Formula  Symmetry  Case  Method  Atomic volume [Å^3/atom]
Sb6S3Se2Te4  Cm  -  rVV10  30.3
GaAl3PAs3  #156  -  DFT-r2SCAN  22.2
Ba3HfTiSnO9  #156  -  vdW-DF-cx  13.9
BiSbGeO5  #8  +1.6% uniaxial strain along [001]  CHGNet 0.3.0+D3(BJ) (machine-learned potential)  14.2